DFT results

compound  case  functional  remark  reaction threshold energy from thermochemistry at 0 K [eV]
appearance of Rh⁺ from gas-phase RhI under electron impact (co-products: I + 2 e⁻)  -  CCSD(T)//ωB97X-D3(BJ)  not checked against measurements; includes a large, rough spin-orbit shift; an atom's spin-orbit lowering may be too small  10.01
gas-phase ion-pair formation e⁻ + HfCp(OH)2 → HfCp(OH)⁺ + OH⁻ + e⁻  -  ωB97M-V//ωB97X-D3(BJ)  not checked against measurements  9.84
gas-phase dissociative ionization e⁻ + Mo(PhEt)(CO)2 → Mo(CO)2 + PhEt⁺ + 2 e⁻  PhEt: ethylbenzene  PBE0-D3(BJ)//ωB97X-D3(BJ)  not checked against measurements; a ground state's spin is unsure  11.50
gas-phase dissociative ionization e⁻ + MoCl(OMe) → MoCl + OCH3⁺ (rearranged) + 2 e⁻  -  B2GP-PLYP-D3(BJ)//ωB97X-D3(BJ)  not checked against measurements  10.84
gas-phase reaction e + Ru(C2H4)(CO)3 → CO⁺ + Ru(C2H4)(CO)2 + 2e  -  B2GP-PLYP-D3(BJ)//ωB97X-D3(BJ)  not checked against measurements  15.71
gas-phase ion-pair formation e⁻ + iPrCp → C8H10⁺ (SMILES CC(C)C1=CC=C[C]1) (rearranged) + H⁻ + e⁻  parent molecule: isopropylcyclopentadienyl radical  B2GP-PLYP-D3(BJ)//ωB97X-D3(BJ)  not checked against measurements  11.44
OH⁻ formation from MoO(OH)2 by gas-phase DEA with loss of neutral MoO(OH)  -  r2SCAN-D4//ωB97X-D3(BJ)  not checked against measurements; a ground state's spin is unsure  2.73
the gas-phase dissociative ionization e⁻ + GeCl3(NHtBu) → GeCl3 + NHtBu⁺ (rearranged) + 2 e⁻  -  ωB97M-V//ωB97X-D3(BJ)  not checked against measurements  8.29